Q: What does LDA (VWN) give for NdRh₆Ge₄ [P6̄m2, hexagonal] (8 GPa)?
A: The density of states N(E) averaged over approximately EF ± 0.4 eV is 1.927 states/eV per atom.

Q: What does mBEEF give for U₂RuGa₈ [P4/mmm, tetragonal] (uniaxial [001] strain of +0.8%) (remark: not the ground state)?
A: The density of states N(E) averaged over approximately EF ± 0.4 eV is 0.823 states/eV per atom and the near-EF spin polarization is 37.30 %.

Q: What does PBEsol give for La3Mg5ScGa6 [F222] (on the lattice of La3Y5ScGa6)?
A: The density of states N(E) averaged over approximately EF ± 0.4 eV is 0.635 states/eV per atom.

Q: What does r2SCAN give for Sc₆Mn₃AlGa₂C₃ [C2/m, monoclinic] (uniaxial [100] strain of -1.6%)?
A: The density of states N(E) averaged over approximately EF ± 0.4 eV is 0.362 states/eV per atom, the strain energy is 2.508 meV/atom and the applied uniaxial stress (σ > 0 for tension) is -3.298 GPa.

Task: estimate the r2SCAN result for Cu₄In₃Sn₃Sb₂ [R3m, rhombohedral].
Answer: density of states N(E) averaged over approximately EF ± 0.4 eV 0.363 states/eV per atom

Q: What does vdW-DF2 give for Zr₄Ni₅Au₃Sn₄ [P4̄3m, cubic] (remark: doubtful)?
A: The density of states N(E) averaged over approximately EF ± 0.4 eV is 0.483 states/eV per atom.

Q: What does mBEEF give for RbLiAgF₆ [P3̄1c, trigonal] (remark: doubtful: the average over energy may be far from the value at the Fermi level itself, and can even change the other way)?
A: The density of states N(E) averaged over approximately EF ± 0.4 eV is 0.606 states/eV per atom.

Task: estimate the HSE06 result for FeCoMn [Pnma, orthorhombic].
Answer: density of states N(E) averaged over approximately EF ± 0.4 eV 0.622 states/eV per atom

Q: What does MS0 give for full-Heusler VRu₂Ga?
A: The density of states N(E) averaged over approximately EF ± 0.4 eV is 0.201 states/eV per atom.

Task: estimate the r2SCAN result for Ni12AlSi3 [P4/mmm] (+3% uniaxial strain along [001]).
Answer: density of states N(E) averaged over approximately EF ± 0.4 eV 0.745 states/eV per atom, strain energy 6.031 meV/atom and applied uniaxial stress (σ > 0 for tension) 6.430 GPa

Q: What does rVV10 give for WMo₂TaSe₈ [P3m1, trigonal]?
A: The density of states N(E) averaged over approximately EF ± 0.4 eV is 0.231 states/eV per atom, the arithmetic mean of the Voigt and Reuss shear moduli is 29.06 GPa, the polycrystalline Young's modulus (Hill) is 72.98 GPa, the elastic constant C11 is 158.7 GPa, the elastic constant C12 is 44.00 GPa and the elastic constant C13 is 13.44 GPa.

Q: What does r2SCAN give for Hf₇Ni₆ [R3̄m, rhombohedral] (keeping the Ti₇Ni₆ lattice)?
A: The density of states N(E) averaged over approximately EF ± 0.4 eV is 0.797 states/eV per atom.